Relaxed structures from a DFT study of these cases:
- an O vacancy with added H near the interface of amorphous Al2O3 on β-Ga2O3(-201)
- an O vacancy near the interface of amorphous Al2O3 on β-Ga2O3(-201)

They can include metastable forms and reference structures, such as a clean host or a free molecule. Learned potentials proposed many of the starting structures, and made any amorphous part.

A periodic cell (Al48Ga60HO161, charge +2, net moment 1 μB), relaxed in r2SCAN:
270
Lattice="10.5862 0 0 0.3246 10.5813 0 0 0 25.3893" pbc="T T T"
Al 0.471 9.942 0.017
Ga 5.987 8.676 0.125
Ga 3.696 6.662 0.196
Ga 9.89 2.263 0.333
Ga 7.841 0.135 0.414
Ga 1.696 4.252 0.408
O 3.383 4.862 0.83
O 5.46 6.947 0.817
O 0.991 2.696 1.092
O 6.23 4.008 1.145
O 0.395 5.522 1.089
O 7.604 9.082 1.082
O 4.779 9.934 1.128
O 9.601 0.466 1.194
O 3.888 1.907 1.228
O 8.392 6.137 1.181
O 6.662 1.401 1.297
O 2.642 7.675 1.308
O 10.501 8.487 1.333
O 1.858 10.428 1.31
O 8.851 3.369 1.451
Ga 6.479 5.871 2.011
Ga 4.351 3.752 2.055
Ga 3.226 9.274 2.15
Ga 2.087 1.607 2.194
Ga 1.056 7.171 2.23
Ga 8.711 8.011 2.18
Ga 5.089 0.78 2.394
Ga 7.287 2.88 2.458
Ga 9.406 4.937 2.475
Ga 10.864 10.106 2.621
O 4.963 5.289 3.13
O 2.787 3.195 3.181
O 7.151 7.349 3.21
O 3.323 0.383 3.279
O 5.511 2.527 3.313
O 9.902 6.715 3.277
O 7.676 4.625 3.351
O 1.532 8.837 3.406
O 0.653 1.074 3.491
O 2.078 6.037 3.453
O 4.297 8.2 3.481
O 9.294 9.419 3.502
O 8.323 1.763 3.641
O 10.525 3.942 3.611
O 6.446 10.273 3.583
Ga 3.805 6.479 3.92
Ga 6.007 8.538 4.003
Ga 7.82 0.086 4.133
Ga 10.025 2.26 4.129
Ga 1.677 4.351 4.061
Ga 3.134 0.572 5.097
Ga 5.349 2.707 5.138
Ga 9.743 6.91 5.128
Ga 7.561 4.744 5.179
Ga 1.449 8.955 5.228
O 4.827 1.026 5.695
O 7.048 3.074 5.761
O 9.226 5.254 5.758
O 0.827 7.326 5.768
O 3.112 9.485 5.807
O 4.193 3.874 5.91
O 1.474 4.522 5.938
O 6.371 5.935 5.906
O 3.676 6.619 5.859
O 10.862 10.209 5.922
O 7.693 0.182 6.028
O 2.044 1.761 5.954
O 9.85 2.407 5.992
O 8.591 8.081 6.05
O 5.904 8.774 6.002
Ga 5.908 0.014 6.798
Ga 4.827 5.355 6.949
Ga 7.032 7.368 6.907
Ga 4.081 8.267 6.883
Ga 9.391 9.619 6.903
Ga 0.5 1.192 6.968
Ga 8.113 2.053 7.019
Ga 2.657 3.3 6.958
Ga 10.276 4.17 6.981
Ga 1.869 6.243 6.962
O 2.53 7.799 7.942
O 9.309 0.767 7.981
O 6.533 1.407 7.973
O 0.911 2.92 7.994
O 8.725 3.586 8.015
O 3.103 5.051 7.982
O 0.329 5.684 8.006
O 5.298 7.172 7.984
O 4.715 10.005 8.078
O 1.518 0.071 8.176
O 3.733 2.239 8.164
O 5.903 4.314 8.19
O 8.061 6.449 8.225
O 10.266 8.553 8.215
Ga 3.084 0.686 8.818
Ga 5.419 2.644 8.796
Ga 7.575 4.766 8.829
Ga 9.768 6.871 8.806
Ga 1.393 8.967 8.792
H 5.182 9.783 8.907
Ga 9.196 0.922 9.859
Ga 0.766 3.071 9.868
Ga 2.973 5.154 9.867
Ga 5.186 7.232 9.888
Ga 7.378 9.36 9.903
O 0.317 1.358 10.372
O 2.491 3.458 10.374
O 4.681 5.563 10.41
O 6.887 7.669 10.417
O 9.067 9.806 10.396
O 3.099 0.661 10.641
O 8.016 2.12 10.593
O 5.285 2.762 10.643
O 10.192 4.265 10.613
O 1.822 6.358 10.638
O 4.016 8.468 10.574
O 1.266 9.104 10.631
O 6.137 10.558 10.562
O 7.464 4.896 10.676
O 9.67 7.006 10.657
Ga 1.332 0.299 11.657
Ga 6.469 1.54 11.651
Ga 3.516 2.429 11.687
Ga 8.657 3.66 11.662
Ga 5.697 4.532 11.726
Ga 0.257 5.777 11.69
Ga 7.898 6.627 11.746
Ga 2.456 7.88 11.66
Ga 10.093 8.732 11.69
Ga 4.622 9.991 11.677
O 1.968 1.827 12.637
O 10.691 10.298 12.618
O 4.725 1.166 12.704
O 6.923 3.292 12.727
O 4.119 3.969 12.654
O 6.312 6.077 12.693
O 8.523 8.189 12.656
O 2.876 9.616 12.663
O 7.516 0.432 12.787
O 9.714 2.572 12.799
O 1.305 4.678 12.821
O 9.118 5.421 12.768
O 0.69 7.541 12.78
O 5.693 8.899 12.81
O 3.472 6.846 12.914
Ga 9.199 0.908 13.357
Ga 0.805 3.018 13.406
Ga 7.363 9.354 13.436
Ga 2.958 5.163 13.465
Ga 5.155 7.275 13.486
Al 2.788 9.734 14.449
Al 4.666 1.206 14.53
Al 6.886 3.381 14.544
Al 9.135 5.499 14.607
Al 0.563 7.643 14.615
O 4.454 10.142 14.919
O 6.3 1.752 14.973
O 1.291 0.259 15.128
O 8.551 3.872 15.051
O 0.191 5.969 15.1
O 9.074 0.979 15.18
O 0.731 2.929 15.222
O 5.665 4.535 15.197
O 2.168 8.234 15.157
O 3.521 2.312 15.343
O 2.879 5.055 15.263
O 8.004 6.683 15.302
O 5.325 7.375 15.318
O 7.259 9.495 15.26
O 9.98 8.758 15.392
Al 6.431 6.073 15.929
Al 1.849 1.722 16.011
Al 7.295 0.685 16.127
Al 4.061 3.897 16.099
Al 9.633 2.743 16.22
Al 5.555 9.056 16.176
Al 10.491 10.358 16.177
Al 8.456 8.296 16.435
Al 1.354 5.154 16.452
O 5.63 0.142 17.045
O 7.96 2.274 17.04
Al 2.339 8.311 16.975
O 0.101 1.38 17.117
O 10.467 4.181 17.184
O 8.714 10.208 17.239
O 1.494 6.783 17.336
O 6.742 8.081 17.337
O 3.947 9.056 17.255
O 2.645 4.167 17.423
O 6.935 5.241 17.389
O 1.036 9.466 17.442
O 2.6 1.042 17.543
O 5.091 3.511 17.656
O 9.305 7.187 17.698
Al 4.087 0.148 17.92
Al 6.97 3.399 18.091
Al 1.072 0.432 18.285
Al 8.213 5.929 18.365
Al 3.808 4.107 18.721
Al 0.32 7.409 18.688
Al 7.786 0.518 18.835
Al 10.211 4.09 18.92
O 8.459 4.239 18.989
Al 6.621 8.254 19.116
O 6.622 1.899 19.158
O 10.696 5.735 19.552
O 2.102 7.897 19.614
O 4.367 0.431 19.668
O 4.173 5.552 19.66
O 7.479 6.79 19.721
O 4.92 8.327 19.719
O 7.537 9.616 19.717
O 9.136 0.672 19.903
O 0.461 2.855 19.854
O 10.298 8.572 19.922
O 1.163 0.161 19.953
O 3.489 2.925 19.995
Al 3.603 7.163 20.116
Al 5.213 2.051 20.273
Al 1.94 3.052 20.81
Al 1.232 9.092 20.841
Al 4.41 9.7 20.797
Al 10.529 1.262 20.9
Al 9.056 9.585 20.866
O 5.816 3.707 20.962
Al 5.033 5.288 21.332
Al 0.331 5.809 21.298
Al 7.989 6.478 21.392
O 1.667 4.644 21.662
O 9.249 5.228 21.845
O 4.083 6.847 21.807
O 2.909 9.411 21.768
O 1.573 1.808 21.95
O 8.646 8.016 21.923
O 10.601 10.225 21.93
O 5.402 1.461 21.976
O 0.91 7.309 22.001
O 6.41 6.227 22.079
O 5.527 9.305 22.105
O 9.5 2.198 22.247
O 8.144 10.521 22.34
Al 6.157 0.055 22.75
Al 5.613 3.127 22.745
O 4.298 4.399 22.767
Al 5.484 7.623 22.825
Al 8.901 3.73 22.892
Al 9.267 0.633 23.207
Al 2.654 4.75 23.154
O 7.2 3.698 23.479
Al 3.106 9.39 23.552
Al 1.743 1.706 23.667
Al 0.978 7.358 23.73
Al 8.626 8.292 23.663
O 6.922 7.953 24.005
O 3.057 0.513 24.104
O 2.07 3.394 24.144
O 2.178 6.104 24.231
O 4.266 8.128 24.205
O 9.865 7.043 24.25
O 1.532 8.934 24.274
O 0.242 1.022 24.368
O 5.279 2.413 24.404
O 9.748 4.133 24.431
O 9.41 9.723 24.424
O 6.204 10.489 24.517
O 8.259 1.676 24.701
Al 4.491 0.974 25.123
Al 6.829 2.888 25.113
Al 9.581 5.659 25.297

A periodic cell (Al48Ga60HO161, net moment 1 μB), relaxed in r2SCAN:
270
Lattice="10.5862 0 0 0.3246 10.5813 0 0 0 25.3893" pbc="T T T"
Al 0.465 9.928 0.025
Ga 5.979 8.673 0.123
Ga 3.691 6.651 0.207
Ga 9.885 2.245 0.34
Ga 7.834 0.134 0.413
Ga 1.696 4.233 0.43
O 3.387 4.849 0.807
O 5.458 6.937 0.786
O 7.608 9.07 1.046
O 0.99 2.669 1.075
O 6.223 4.008 1.139
O 0.402 5.509 1.07
O 4.772 9.941 1.097
O 9.593 0.459 1.179
O 3.885 1.903 1.222
O 8.394 6.126 1.163
O 6.658 1.416 1.262
O 2.621 7.68 1.276
O 10.492 8.486 1.314
O 1.85 10.421 1.299
O 8.835 3.365 1.42
Ga 6.47 5.87 2.012
Ga 4.348 3.753 2.067
Ga 2.083 1.597 2.209
Ga 1.052 7.171 2.237
Ga 8.701 8.01 2.184
Ga 3.219 9.266 2.152
Ga 5.076 0.782 2.405
Ga 7.285 2.876 2.467
Ga 9.4 4.93 2.474
Ga 10.847 10.103 2.627
O 4.952 5.295 3.117
O 2.773 3.2 3.157
O 7.139 7.346 3.172
O 3.316 0.377 3.273
O 5.511 2.525 3.308
O 7.678 4.615 3.344
O 9.903 6.707 3.262
O 2.082 6.027 3.437
O 4.297 8.184 3.431
O 1.514 8.824 3.39
O 0.641 1.069 3.479
O 9.273 9.425 3.486
O 6.452 10.255 3.531
O 8.325 1.746 3.625
O 10.528 3.922 3.59
Ga 3.802 6.48 3.958
Ga 5.998 8.527 4.014
Ga 1.675 4.347 4.078
Ga 7.796 0.081 4.171
Ga 10.021 2.25 4.156
Ga 3.152 0.551 5.115
Ga 9.752 6.892 5.129
Ga 5.358 2.692 5.153
Ga 7.574 4.722 5.184
Ga 1.439 8.943 5.222
O 4.859 1 5.665
O 9.244 5.228 5.749
O 7.065 3.05 5.755
O 0.837 7.307 5.761
O 3.108 9.45 5.752
O 4.199 3.859 5.925
O 1.483 4.505 5.947
O 6.374 5.906 5.886
O 3.671 6.625 5.877
O 10.864 10.203 5.931
O 2.052 1.749 5.952
O 9.858 2.389 6.01
O 8.611 8.065 6.039
O 5.932 8.728 5.951
O 7.668 0.171 6.056
Ga 7.029 7.359 6.868
Ga 9.378 9.614 6.9
Ga 6.174 10.566 6.889
Ga 0.529 1.17 6.998
Ga 8.109 2.035 7.038
Ga 2.675 3.266 6.984
Ga 10.288 4.159 6.993
Ga 4.825 5.368 6.95
Ga 1.893 6.243 6.964
Ga 4.103 8.353 6.96
O 9.318 0.759 8
O 6.537 1.419 8
O 0.917 2.913 8.004
O 8.726 3.584 8.025
O 3.103 5.032 7.996
O 0.335 5.684 8.011
O 5.308 7.131 7.971
O 2.529 7.792 7.967
O 4.755 9.902 7.982
O 1.56 0.069 8.21
O 3.734 2.188 8.196
O 5.895 4.316 8.201
O 8.051 6.46 8.224
O 10.251 8.564 8.232
H 7.393 9.314 8.266
Ga 3.253 0.509 8.779
Ga 5.408 2.645 8.803
Ga 7.569 4.772 8.819
Ga 9.764 6.872 8.796
Ga 1.387 8.974 8.79
Ga 9.195 0.917 9.869
Ga 0.787 3.057 9.868
Ga 2.979 5.165 9.87
Ga 5.177 7.267 9.851
Ga 7.332 9.395 9.881
O 0.308 1.362 10.405
O 2.495 3.476 10.406
O 4.678 5.598 10.432
O 6.861 7.707 10.441
O 9.03 9.822 10.436
O 5.849 0.017 10.633
O 3.118 0.65 10.633
O 8.031 2.126 10.624
O 10.21 4.255 10.632
O 4.003 8.459 10.609
O 1.25 9.104 10.643
O 5.293 2.787 10.662
O 7.467 4.911 10.681
O 1.822 6.356 10.663
O 9.659 7.009 10.661
Ga 1.349 0.293 11.638
Ga 4.633 9.999 11.641
Ga 6.478 1.549 11.662
Ga 3.529 2.425 11.672
Ga 8.664 3.669 11.659
Ga 5.695 4.545 11.717
Ga 0.254 5.78 11.686
Ga 7.888 6.646 11.724
Ga 2.454 7.885 11.663
Ga 10.081 8.747 11.68
O 1.98 1.823 12.644
O 10.704 10.299 12.639
O 4.725 1.188 12.723
O 6.927 3.308 12.74
O 4.124 3.973 12.672
O 6.321 6.081 12.714
O 8.525 8.187 12.679
O 2.873 9.621 12.672
O 7.516 0.462 12.843
O 9.71 2.592 12.832
O 9.115 5.429 12.775
O 0.68 7.547 12.788
O 5.677 8.924 12.839
O 1.295 4.693 12.852
O 3.46 6.86 12.947
Ga 9.215 0.915 13.356
Ga 0.817 3.017 13.397
Ga 7.361 9.367 13.422
Ga 2.961 5.166 13.462
Ga 5.155 7.284 13.473
Al 2.787 9.744 14.443
Al 4.662 1.22 14.526
Al 6.882 3.391 14.54
Al 9.134 5.505 14.599
Al 0.558 7.651 14.603
O 4.445 10.161 14.944
O 6.291 1.769 15.002
O 1.291 0.26 15.147
O 8.541 3.884 15.073
O 0.184 5.982 15.116
O 9.082 0.994 15.191
O 0.734 2.933 15.225
O 5.661 4.541 15.211
O 2.161 8.245 15.161
O 2.877 5.062 15.27
O 8.007 6.688 15.317
O 5.327 7.383 15.319
O 7.26 9.501 15.261
O 3.519 2.32 15.358
O 9.982 8.765 15.4
Al 6.428 6.081 15.926
Al 1.851 1.729 16.015
Al 7.301 0.686 16.119
Al 4.059 3.907 16.099
Al 9.635 2.743 16.214
Al 5.558 9.063 16.169
Al 10.497 10.365 16.175
Al 1.352 5.161 16.445
Al 8.456 8.301 16.427
Al 2.337 8.316 16.968
O 5.638 0.138 17.061
O 0.105 1.386 17.127
O 7.967 2.269 17.062
O 10.469 4.185 17.187
O 8.717 10.211 17.238
O 1.5 6.787 17.343
O 6.744 8.085 17.338
O 3.945 9.055 17.261
O 2.64 4.172 17.43
O 6.927 5.251 17.395
O 2.601 1.044 17.549
O 1.036 9.466 17.451
O 5.089 3.515 17.664
O 9.306 7.194 17.702
Al 4.087 0.147 17.917
Al 6.968 3.405 18.092
Al 1.073 0.435 18.288
Al 8.209 5.941 18.362
Al 3.804 4.11 18.722
Al 0.323 7.418 18.688
Al 7.789 0.533 18.822
Al 10.211 4.1 18.919
O 8.458 4.252 18.989
Al 6.622 8.267 19.113
O 6.62 1.908 19.164
O 10.7 5.742 19.553
O 2.1 7.902 19.62
O 4.363 0.437 19.666
O 4.17 5.556 19.657
O 7.478 6.802 19.72
O 4.919 8.334 19.711
O 7.54 9.628 19.709
O 9.141 0.683 19.89
O 0.461 2.866 19.855
O 10.296 8.58 19.92
O 1.165 0.166 19.956
O 3.483 2.931 19.998
Al 3.604 7.17 20.112
Al 5.21 2.057 20.274
Al 1.936 3.059 20.817
Al 1.228 9.097 20.848
Al 4.41 9.706 20.795
Al 10.526 1.267 20.902
Al 9.053 9.598 20.866
O 5.811 3.712 20.961
Al 5.028 5.291 21.334
Al 0.327 5.814 21.301
Al 7.986 6.488 21.392
O 1.664 4.651 21.665
O 9.241 5.231 21.834
O 4.086 6.853 21.798
O 2.911 9.417 21.767
O 8.643 8.025 21.924
O 10.598 10.231 21.921
O 5.395 1.464 21.97
O 1.571 1.813 21.952
O 0.903 7.318 21.997
O 6.407 6.229 22.074
O 5.542 9.307 22.084
O 9.497 2.202 22.235
O 8.143 10.543 22.317
Al 6.159 0.06 22.743
Al 5.607 3.126 22.754
O 4.291 4.4 22.761
Al 5.483 7.632 22.824
Al 8.893 3.729 22.892
Al 9.26 0.638 23.213
Al 2.649 4.748 23.165
O 7.194 3.692 23.479
Al 3.103 9.395 23.556
Al 1.74 1.706 23.675
Al 0.978 7.358 23.73
Al 8.627 8.28 23.673
O 6.919 7.952 23.993
O 3.057 0.517 24.096
O 2.064 3.393 24.144
O 2.186 6.117 24.21
O 9.866 7.032 24.239
O 4.267 8.142 24.185
O 1.524 8.94 24.259
O 0.238 1.016 24.356
O 5.275 2.406 24.399
O 9.751 4.137 24.408
O 9.41 9.718 24.404
O 6.204 10.487 24.499
O 8.262 1.663 24.675
Al 4.492 0.96 25.135
Al 6.823 2.874 25.132
Al 9.585 5.648 25.295

A periodic cell (Al48Ga60HO161, charge +2, net moment 1 μB), relaxed in r2SCAN:
270
Lattice="10.5862 0 0 0.3246 10.5813 0 0 0 25.3893" pbc="T T T"
Al 0.473 9.936 0.016
Ga 5.987 8.677 0.122
Ga 3.697 6.657 0.193
Ga 9.895 2.258 0.332
Ga 7.845 0.136 0.411
Ga 1.702 4.243 0.413
O 3.389 4.858 0.821
O 5.46 6.945 0.802
O 0.996 2.686 1.087
O 6.227 4.009 1.143
O 0.404 5.516 1.073
O 7.609 9.08 1.063
O 4.779 9.94 1.114
O 9.606 0.467 1.185
O 3.893 1.907 1.227
O 8.399 6.135 1.161
O 6.666 1.414 1.276
O 2.638 7.678 1.289
O 10.509 8.488 1.314
O 1.865 10.428 1.306
O 8.845 3.377 1.423
Ga 6.483 5.873 1.999
Ga 4.356 3.753 2.057
Ga 3.228 9.272 2.143
Ga 2.094 1.604 2.203
Ga 1.058 7.17 2.216
Ga 8.716 8.011 2.167
Ga 5.091 0.784 2.392
Ga 7.289 2.89 2.455
Ga 9.409 4.939 2.46
Ga 10.872 10.107 2.616
O 4.969 5.29 3.121
O 2.792 3.197 3.172
O 7.151 7.348 3.177
O 3.334 0.382 3.285
O 5.521 2.52 3.318
O 7.685 4.632 3.341
O 9.915 6.712 3.254
O 2.081 6.032 3.432
O 1.535 8.835 3.4
O 0.657 1.074 3.486
O 4.292 8.196 3.45
O 9.298 9.423 3.471
O 6.455 10.267 3.547
O 8.334 1.772 3.61
O 10.533 3.941 3.587
Ga 3.806 6.479 3.903
Ga 6.006 8.532 3.979
Ga 7.826 0.092 4.101
Ga 10.03 2.264 4.117
Ga 1.68 4.351 4.051
Ga 3.185 0.555 5.112
Ga 9.77 6.9 5.108
Ga 5.381 2.676 5.152
Ga 7.575 4.765 5.172
Ga 1.453 8.954 5.223
O 4.875 0.995 5.726
O 9.255 5.243 5.741
O 7.072 3.091 5.754
O 3.681 6.598 5.839
O 0.855 7.311 5.753
O 3.115 9.479 5.819
O 4.223 3.854 5.916
O 1.492 4.509 5.928
O 6.401 5.951 5.918
O 5.869 8.746 5.937
O 10.869 10.196 5.929
O 7.729 0.228 5.978
O 2.076 1.743 5.954
O 9.876 2.409 5.978
O 8.614 8.079 5.982
Ga 4.102 8.246 6.848
Ga 6.308 10.542 6.831
Ga 2.679 3.287 6.949
Ga 4.854 5.355 6.928
Ga 1.886 6.232 6.95
Ga 7.058 7.426 6.906
Ga 9.364 9.61 6.894
Ga 0.518 1.177 6.951
Ga 8.133 2.051 6.99
Ga 10.296 4.164 6.967
O 2.561 7.783 7.944
O 9.328 0.771 7.957
O 6.572 1.421 7.981
O 0.925 2.911 7.983
O 8.752 3.574 8.018
O 3.114 5.04 7.973
O 0.351 5.672 8.011
O 5.289 7.157 7.962
O 4.784 9.997 8.145
O 1.541 0.074 8.186
O 3.741 2.239 8.183
O 5.907 4.323 8.2
O 8.085 6.44 8.201
O 10.295 8.54 8.187
Ga 3.129 0.658 8.806
Ga 5.438 2.642 8.777
Ga 7.592 4.766 8.79
Ga 9.778 6.876 8.781
Ga 1.413 8.961 8.756
H 5.313 9.841 8.955
Ga 9.16 0.905 9.808
Ga 0.752 3.056 9.843
Ga 2.962 5.151 9.845
Ga 5.163 7.243 9.836
O 9.115 9.768 10.325
O 0.278 1.356 10.372
O 2.464 3.468 10.382
O 4.66 5.579 10.413
O 6.884 7.591 10.356
O 3.094 0.67 10.645
O 7.997 2.079 10.614
O 5.266 2.76 10.64
O 10.185 4.245 10.629
O 9.674 6.995 10.649
O 4.03 8.466 10.608
O 1.291 9.096 10.617
O 6.148 10.526 10.641
O 7.461 4.857 10.661
O 1.823 6.351 10.657
Ga 7.445 9.261 10.77
Ga 1.316 0.315 11.637
Ga 8.649 3.615 11.631
Ga 2.479 7.873 11.645
Ga 10.169 8.729 11.627
Ga 6.43 1.57 11.678
Ga 3.489 2.441 11.675
Ga 5.666 4.529 11.706
Ga 0.249 5.768 11.681
Ga 7.879 6.538 11.69
Ga 4.576 10.016 11.706
O 8.348 8.338 12.405
O 1.946 1.831 12.634
O 10.686 10.29 12.613
O 4.699 1.181 12.726
O 6.906 3.285 12.727
O 4.099 3.972 12.654
O 6.302 6.06 12.693
O 2.859 9.621 12.67
O 7.5 0.395 12.774
O 9.687 2.571 12.817
O 1.28 4.687 12.841
O 9.104 5.466 12.772
O 0.639 7.552 12.792
O 5.701 8.898 12.811
O 3.453 6.856 12.939
Ga 9.191 0.895 13.351
Ga 0.785 3.019 13.404
Ga 2.94 5.164 13.468
Ga 5.149 7.263 13.483
Ga 7.324 9.371 13.557
Al 4.644 1.217 14.548
Al 6.876 3.388 14.546
Al 2.772 9.741 14.456
Al 9.125 5.516 14.607
Al 0.549 7.653 14.627
O 4.444 10.142 14.92
O 6.289 1.751 14.97
O 8.54 3.892 15.044
O 1.276 0.271 15.129
O 10.763 5.981 15.111
O 9.048 0.973 15.174
O 0.714 2.938 15.222
O 5.655 4.543 15.2
O 2.148 8.247 15.17
O 2.867 5.063 15.268
O 7.99 6.715 15.283
O 5.323 7.388 15.318
O 7.246 9.502 15.33
O 3.504 2.322 15.358
O 9.947 8.771 15.386
Al 6.427 6.082 15.928
Al 1.829 1.733 16.019
Al 4.049 3.91 16.108
Al 7.278 0.72 16.163
Al 9.623 2.767 16.219
Al 5.523 9.059 16.213
Al 10.478 10.373 16.173
Al 1.345 5.165 16.459
Al 8.445 8.312 16.477
O 7.944 2.307 17.019
Al 2.316 8.324 16.993
O 5.599 0.161 17.051
O 0.079 1.395 17.113
O 10.458 4.192 17.189
O 1.476 6.793 17.339
O 3.924 9.069 17.266
O 8.697 10.229 17.261
O 2.638 4.18 17.43
O 6.942 5.253 17.383
O 6.725 8.088 17.359
O 1.012 9.484 17.439
O 2.574 1.053 17.551
O 5.087 3.525 17.66
O 9.294 7.192 17.708
Al 4.061 0.166 17.935
Al 6.964 3.409 18.096
Al 1.042 0.447 18.294
Al 8.21 5.93 18.379
Al 3.803 4.116 18.728
Al 0.315 7.404 18.705
Al 7.78 0.508 18.869
Al 10.206 4.088 18.927
O 8.452 4.238 18.992
Al 6.61 8.25 19.141
O 6.622 1.897 19.153
O 10.688 5.734 19.557
O 2.094 7.898 19.605
O 4.359 0.44 19.676
O 4.17 5.561 19.66
O 7.473 6.787 19.732
O 4.908 8.334 19.721
O 7.533 9.609 19.735
O 0.464 2.851 19.848
O 9.144 0.671 19.907
O 10.293 8.573 19.926
O 1.163 0.157 19.956
O 3.487 2.929 19.995
Al 3.594 7.169 20.124
Al 5.213 2.058 20.277
Al 1.939 3.052 20.813
Al 1.228 9.091 20.85
Al 4.406 9.707 20.804
Al 10.533 1.258 20.913
Al 9.059 9.579 20.886
O 5.817 3.711 20.955
Al 5.03 5.29 21.334
Al 0.327 5.806 21.306
Al 7.986 6.475 21.405
O 1.665 4.643 21.661
O 9.245 5.223 21.843
O 4.081 6.848 21.808
O 2.907 9.408 21.768
O 1.573 1.806 21.949
O 8.648 8.012 21.93
O 10.603 10.22 21.932
O 5.408 1.464 21.973
O 0.912 7.31 21.995
O 6.406 6.226 22.084
O 5.532 9.307 22.099
O 9.502 2.194 22.241
O 8.147 10.526 22.333
Al 6.161 0.056 22.748
Al 5.615 3.127 22.749
O 4.296 4.394 22.76
Al 5.484 7.626 22.829
Al 8.901 3.723 22.893
Al 9.265 0.634 23.215
Al 2.655 4.748 23.156
O 7.202 3.695 23.479
Al 3.107 9.392 23.554
Al 1.746 1.705 23.67
Al 0.983 7.358 23.728
Al 8.629 8.284 23.674
O 6.923 7.953 24.001
O 3.061 0.514 24.099
O 2.072 3.392 24.142
O 2.188 6.108 24.22
O 9.871 7.035 24.241
O 4.268 8.134 24.199
O 1.532 8.936 24.267
O 0.245 1.019 24.363
O 5.28 2.411 24.401
O 9.761 4.128 24.416
O 9.414 9.72 24.417
O 6.207 10.489 24.511
O 8.266 1.669 24.685
Al 4.494 0.969 25.126
Al 6.83 2.877 25.12
Al 9.589 5.65 25.287
